First-principles data

- VMo2Rh9 (P4/mmm): r²SCAN wavelength of the reflectance dip 690 nm, reflectance at the dip 69 %
- rubidium tetrachlorochromate(II) (I4/mmm): r²SCAN+U+rVV10 density of states at the Fermi level 0.10 per eV per atom
- Th2CH2 (P-3m1): r²SCAN volume-normalised absorption cross-section of a small spherical particle in water over 400–700 nm 22 μm²/μm³, volume-normalised absorption cross-section of a small spherical particle in water over 700–1350 nm 8.5 μm²/μm³
- Au3Zn4 (R-3m): r²SCAN wavelength of the reflectance dip 440 nm, reflectance at the dip 55 %